We ran PBEsol on V2GeO [R3m, rhombohedral] (remark: doubtful: the cell is unstable against strain in DFT) and found that its elastic stiffness coefficient c11 is 194.3 GPa, its elastic stiffness coefficient c12 is 294.0 GPa, its elastic stiffness coefficient c13 is 121.5 GPa, its elastic stiffness coefficient c33 is 435.6 GPa and its elastic stiffness coefficient c44 is -293.0 GPa.
We ran LDA on potassium hexafluorotantalate(V) (KTaF6) [Fm-3m, cubic] and found that its elastic stiffness coefficient c11 is 66.53 GPa, its elastic stiffness coefficient c12 is 2.98 GPa and its elastic stiffness coefficient c44 is 0.27 GPa.
When RuNi2Ge3 [P4/mmm, tetragonal] is calculated with MACE-MPA-0 (machine-learned potential), the elastic stiffness coefficient c11 is 213.3 GPa, the elastic stiffness coefficient c12 is 115.1 GPa, the elastic stiffness coefficient c13 is 125.4 GPa, the elastic stiffness coefficient c33 is 155.0 GPa and the elastic stiffness coefficient c44 is -10.03 GPa.
We ran EAM (force field) on Zr2PdAl2 [P4/mbm] (remark: doubtful: the cell is unstable against strain in DFT) and found that its elastic stiffness coefficient c11 is -112.5 GPa, its elastic stiffness coefficient c12 is 321.5 GPa, its elastic stiffness coefficient c13 is 100.7 GPa, its elastic stiffness coefficient c33 is 116.0 GPa and its elastic stiffness coefficient c44 is 29.92 GPa.
We ran PBEsol on MnFe2Ni3 [P4/mmm, tetragonal] (remark: doubtful: the cell is unstable against strain in DFT) and found that its elastic stiffness coefficient c11 is 159.8 GPa, its elastic stiffness coefficient c12 is 261.5 GPa, its elastic stiffness coefficient c13 is 152.3 GPa, its elastic stiffness coefficient c33 is 266.9 GPa and its elastic stiffness coefficient c44 is 103.7 GPa.
We ran PBEsol on Ca3Ta2O8 [R-3m, rhombohedral] (remark: doubtful: the cell is unstable against strain in DFT) and found that its elastic stiffness coefficient c11 is 111.3 GPa, its elastic stiffness coefficient c12 is 64.22 GPa, its elastic stiffness coefficient c13 is 83.79 GPa, its elastic stiffness coefficient c33 is 257.3 GPa and its elastic stiffness coefficient c44 is -96.54 GPa.
When RuZnGaAl [F-43m, cubic] is calculated with HSE06 (remark: doubtful: the cell is unstable against strain in DFT), the elastic stiffness coefficient c11 is 115.1 GPa, the elastic stiffness coefficient c12 is 177.0 GPa and the elastic stiffness coefficient c44 is 79.34 GPa.
When MgPb7SSe7 [P3m1, trigonal] is calculated with PET-MAD-S 1.6 (machine-learned potential), the elastic stiffness coefficient c11 is 43.41 GPa, the elastic stiffness coefficient c12 is 52.71 GPa, the elastic stiffness coefficient c13 is 11.47 GPa, the elastic stiffness coefficient c33 is 93.74 GPa and the elastic stiffness coefficient c44 is 11.46 GPa.
When ordered Hf0.5Ti0.5Sn [P4/mmm, tetragonal] is calculated with PBEsol (remark: doubtful: the cell is unstable against strain in DFT), the elastic stiffness coefficient c11 is 102.8 GPa, the elastic stiffness coefficient c12 is 137.3 GPa, the elastic stiffness coefficient c13 is 85.26 GPa, the elastic stiffness coefficient c33 is 163.6 GPa and the elastic stiffness coefficient c44 is 41.05 GPa.
We ran PET-OMAD-S+D3(BJ) (machine-learned potential) on NaLiGa2Se4 [I-4, tetragonal] and found that its elastic stiffness coefficient c11 is 63.54 GPa, its elastic stiffness coefficient c12 is 30.08 GPa, its elastic stiffness coefficient c13 is 32.92 GPa, its elastic stiffness coefficient c33 is 27.77 GPa and its elastic stiffness coefficient c44 is 15.21 GPa.
When Al4AuCu [I422, tetragonal] is calculated with EAM (force field), the elastic stiffness coefficient c11 is 78.68 GPa, the elastic stiffness coefficient c12 is 89.19 GPa, the elastic stiffness coefficient c13 is 65.80 GPa, the elastic stiffness coefficient c33 is 98.17 GPa and the elastic stiffness coefficient c44 is -17.75 GPa.
When Ba2TlNbO6 [I4/m, tetragonal] is calculated with PBEsol, the elastic stiffness coefficient c11 is 210.0 GPa, the elastic stiffness coefficient c12 is 87.85 GPa, the elastic stiffness coefficient c13 is 104.1 GPa, the elastic stiffness coefficient c33 is 228.0 GPa and the elastic stiffness coefficient c44 is -0.45 GPa.